DFT results

Task: estimate the ωB97M-V/C-PCM//B3LYP-D4 result for the wet-etch step in which aqueous HF₂⁻ breaks the Si(OH)-Si dimer backbond of the H-capped Si9 cage cut from Si(100) (3 additional explicit H₂O, etchant at 1 mol L⁻¹, associative reaction path) (remark: this method missed its lab check).
Answer: relative free energy of the product complex (PC) at 25 °C, with the sum of the isolated reactants set to zero -66.8 kJ mol⁻¹

Task: estimate the ωB97M-V/SMD//B3LYP-D4 result for the aqueous cleavage of the Ga-O bond of Ga(OH)2(H2O)-OSn(OH)3 (a cluster model of an oxide of In, Ga, Zn or Sn, such as IGZO or ITO) by oxalic acid (plus 3 explicit H2O, etchant conc. 1 M, route beginning with attachment of the incoming group to the metal) (remark: this method missed its lab check; includes the metal's uptake of water; the metal may hold too few waters; forms with a further bridge, which can be much lower, were left out).
Answer: relative free energy of the product complex (PC) at 25 °C, with the sum of the isolated reactants set to zero -93.9 kJ mol⁻¹

Task: estimate the ωB97M-V/C-PCM//B3LYP-D4 result for Si-Si bond cleavage by aqueous HF₂⁻ in the Si(OSiH₃)₃-SiH₃ cluster model of silicon beneath its native oxide (3 additional explicit H₂O, etchant at 1 mol L⁻¹, associative reaction path) (remark: this method missed its lab check).
Answer: relative free energy of the product complex (PC) at 25 °C, with the sum of the isolated reactants set to zero -107.3 kJ mol⁻¹

Q: What does ωB97M-V/SMD//B3LYP-D4 give for the aqueous cleavage of the In-O bond of [In(OH)3-OSi(OH)3]⁻ (a cluster model of a silicate of In) by H2O2 (keeping its O-O bond) (plus 3 explicit H2O, etchant conc. 1 M, route beginning with attachment of the incoming group to the metal) (remark: this method missed its lab check; includes the metal's uptake of water; the metal may hold too few waters; forms with a further bridge, which can be much lower, were left out)?
A: The relative free energy of the product complex (PC) at 25 °C, with the sum of the isolated reactants set to zero is 13.8 kJ mol⁻¹.

Q: What does LC-ωPBE-D3(BJ)/SMD//B3LYP-D4 give for the aqueous cleavage of the Si-Si bond of Si(SiH3)(CH3)(OH)-SiH3 (a cluster model of silicon with carbon) by F⁻ (3 further explicit waters, etchant at 1 mol/L, associative path) (remark: this method missed its lab check)?
A: The relative free energy of the product complex (PC) at 25 °C, with the sum of the isolated reactants set to zero is -47.1 kJ mol⁻¹.

Q: What does PBE0-D3(BJ)/SMD//B3LYP-D4 give for HF-facilitated water attack on cluster-modeled SiO₂ (Si(OSiH₃)(OH)₂-OSiH₃) with Si-O bond rupture in an aqueous medium (3 additional explicit H₂O, etchant at 1 mol L⁻¹, associative reaction path) (remark: this method missed its lab check)?
A: The relative free energy of the product complex (PC) at 25 °C, with the sum of the isolated reactants set to zero is 33.5 kJ mol⁻¹.

Q: What does ωB97M-V/C-PCM//B3LYP-D4 give for the aqueous cleavage of the Si-Si bond of SiH3-SiH3 (a cluster model of silicon) by water (helped by NH3) (3 additional explicit H₂O, etchant at 1 mol L⁻¹, associative reaction path) (remark: this method missed its lab check)?
A: The relative free energy of the product complex (PC) at 25 °C, with the sum of the isolated reactants set to zero is -44.8 kJ mol⁻¹.

Q: What does ωB97M-V/SMD//B3LYP-D4 give for In–P bond cleavage in In(OH)₂(H₂O)-PH₂ (a cluster model of InP) by H₂SO₄ in aqueous solution (with 3 extra waters treated explicitly, 1 mol L⁻¹ preassembled etchant, metal first coordinates the incoming group) (remark: this method missed its lab check; includes the metal's uptake of water; the metal may hold too few waters)?
A: The relative free energy of the product complex (PC) at 25 °C, with the sum of the isolated reactants set to zero is -75.3 kJ mol⁻¹.

Task: estimate the r2SCAN-D4/SMD//B3LYP-D4 result for Si-Si scission by F⁻(aq) (Si model cluster: Si(OH)₃-SiH₃) (3 additional explicit H₂O, etchant at 1 mol L⁻¹, associative reaction path) (remark: this method missed its lab check).
Answer: relative free energy of the product complex (PC) at 25 °C, with the sum of the isolated reactants set to zero -87.1 kJ mol⁻¹

Task: estimate the DLPNO-CCSD(T)/CBS//B3LYP-D4 plus ωB97M-V/SMD solvation result for the aqueous cleavage of the Si-C bond of SiF3-CH2SiH3 (a cluster model of SiC or SiCO) by water (3 further explicit waters, in pure water, associative path) (remark: this method missed its lab check).
Answer: relative free energy of the product complex (PC) at 25 °C, with the sum of the isolated reactants set to zero -40.0 kJ mol⁻¹

Task: estimate the LC-ωPBE-D3(BJ)/SMD//B3LYP-D4 result for the aqueous cleavage of the Si-N bond of Si(SiH3)(NH2)2-NHSiH3 (a cluster model of silicon-rich nitride) by H3PO4 (3 additional explicit H₂O, etchant at 1 mol L⁻¹, associative reaction path) (remark: this method missed its lab check).
Answer: relative free energy of the product complex (PC) at 25 °C, with the sum of the isolated reactants set to zero -40.3 kJ mol⁻¹

Task: estimate the LC-ωPBE-D3(BJ)/SMD//B3LYP-D4 result for aqueous HO₂⁻ oxidation of the Ge–Si bond in SiGe below its native oxide (modeled by the cluster Ge(OSiH₃)₃-SiH₃) (3 extra explicit H2O, [etchant] = 1 M, multistep oxidation pathway) (remark: this method missed its lab check).
Answer: relative free energy of the product complex (PC) at 25 °C, with the sum of the isolated reactants set to zero -466.2 kJ mol⁻¹

Q: What does LC-ωPBE-D3(BJ)/SMD//B3LYP-D4 give for the aqueous cleavage of the Si-Ge bond of Si(GeH3)(OH)2-GeH3 (a cluster model of SiGe) by HF2⁻ with NH4⁺ (3 further explicit waters, etchant at 1 mol/L, its parts already together, associative path) (remark: this method missed its lab check)?
A: The relative free energy of the product complex (PC) at 25 °C, with the sum of the isolated reactants set to zero is -79.9 kJ mol⁻¹.

Task: estimate the LC-ωPBE-D3(BJ)/SMD//B3LYP-D4 result for the aqueous cleavage of the Ge-Ge bond of Ge(GeH3)(OH)2-GeH3 (a cluster model of germanium) by F⁻ with NH4⁺ (extra explicit H2O: 3, etchant: 1 mol/L, preassociated, mechanism: associative) (remark: this method missed its lab check).
Answer: relative free energy of the product complex (PC) at 25 °C, with the sum of the isolated reactants set to zero 34.2 kJ mol⁻¹

Q: What does LC-ωPBE-D3(BJ)/SMD//B3LYP-D4 give for HO₂⁻-induced Al–O scission in Al(OH)₂(H₂O)-OAl(OH)₂(H₂O) (a cluster mimicking Al₂O₃) in aqueous medium via a pathway that preserves the reagent's O–O bond (plus 3 explicit H2O, etchant conc. 1 M, route beginning with attachment of the incoming group to the metal) (remark: this method missed its lab check; includes the metal's uptake of water; the metal may hold too few waters; forms with a further bridge, which can be much lower, were left out)?
A: The relative free energy of the product complex (PC) at 25 °C, with the sum of the isolated reactants set to zero is -27.3 kJ mol⁻¹.

Task: estimate the r2SCAN-D4/SMD//B3LYP-D4 result for the aqueous cleavage of the Si-N bond of Si(OH)2F-NHSiH3 (a cluster model of silicon nitride) by F⁻ (3 further explicit waters, etchant at 1 mol/L, associative path) (remark: this method missed its lab check).
Answer: relative free energy of the product complex (PC) at 25 °C, with the sum of the isolated reactants set to zero -28.5 kJ mol⁻¹

Q: What does ωB97M-V/SMD//B3LYP-D4 give for the aqueous cleavage of the Si-O bond of Si(OH)3-OB(OH)3⁻ (a cluster model of borosilicate glass) by water (helped by H3PO4) (3 further explicit waters, etchant at 1 mol/L, associative path) (remark: this method missed its lab check)?
A: The relative free energy of the product complex (PC) at 25 °C, with the sum of the isolated reactants set to zero is -9.8 kJ mol⁻¹.

Task: estimate the PBE0-D3(BJ)/SMD//B3LYP-D4 result for the aqueous cleavage of the Si-N bond of Si(OSi(OH)3)(OH)2-NHSiH3 (a cluster model of nitride with silica on it) by HF2⁻ (3 additional explicit H₂O, etchant at 1 mol L⁻¹, associative reaction path) (remark: this method missed its lab check).
Answer: relative free energy of the product complex (PC) at 25 °C, with the sum of the isolated reactants set to zero -45.9 kJ mol⁻¹

Task: estimate the LC-ωPBE-D3(BJ)/SMD//B3LYP-D4 result for the SiH₃-SiH₃/OH⁻ etch reaction (silicon cluster model, Si-Si bond breaking, aqueous) (3 additional explicit H₂O, etchant at 1 mol L⁻¹, associative reaction path) (remark: this method missed its lab check).
Answer: relative free energy of the product complex (PC) at 25 °C, with the sum of the isolated reactants set to zero -59.4 kJ mol⁻¹

Task: estimate the PBE0-D3(BJ)/SMD//B3LYP-D4 result for Ge–Si bond cleavage in Ge(SiH₃)(OH)₂-SiH₃ (a cluster model of SiGe) by OH⁻ in aqueous solution (3 additional explicit H₂O, etchant at 1 mol L⁻¹, associative reaction path) (remark: this method missed its lab check).
Answer: relative free energy of the product complex (PC) at 25 °C, with the sum of the isolated reactants set to zero -9.4 kJ mol⁻¹

Task: estimate the ωB97M-V/SMD//B3LYP-D4 result for the aqueous cleavage of the Si-O bond of Si(OH)2-O in the ring Si(OH)2O(Si(OH)2O)3 (a cluster model of SiO2) by HF2⁻ (3 additional explicit H₂O, etchant at 1 mol L⁻¹, associative reaction path) (remark: this method missed its lab check).
Answer: relative free energy of the product complex (PC) at 25 °C, with the sum of the isolated reactants set to zero -21.5 kJ mol⁻¹

Task: estimate the LC-ωPBE-D3(BJ)/SMD//B3LYP-D4 result for the aqueous cleavage of the Y-O bond of YF2(H2O)-OY(OH)2(H2O) (a cluster model of Y2O3) by F⁻ (3 further explicit waters, etchant at 1 mol/L, a path on which the metal first binds the new group) (remark: this method missed its lab check; includes the metal's uptake of water; the metal may hold too few waters; forms with a further bridge, which can be much lower, were left out).
Answer: relative free energy of the product complex (PC) at 25 °C, with the sum of the isolated reactants set to zero -43.7 kJ mol⁻¹

Q: What does PBE0-D3(BJ)/SMD//B3LYP-D4 give for the aqueous cleavage of the Si-O bond of Si(OPO(OH)2)(OSiH3)2-OSiH3 (a cluster model of SiO2) by water (helped by H3PO4) (3 additional explicit H₂O, etchant at 1 mol L⁻¹, associative reaction path) (remark: this method missed its lab check)?
A: The relative free energy of the product complex (PC) at 25 °C, with the sum of the isolated reactants set to zero is 4.3 kJ mol⁻¹.

Q: What does LC-ωPBE-D3(BJ)/SMD//B3LYP-D4 give for the SiF-Si + OH⁻ reaction in water (Si-Si dimer bond cleavage, H-capped nine-atom Si(100) cage model of silicon) (3 additional explicit H₂O, etchant at 1 mol L⁻¹, associative reaction path) (remark: this method missed its lab check)?
A: The relative free energy of the product complex (PC) at 25 °C, with the sum of the isolated reactants set to zero is -94.9 kJ mol⁻¹.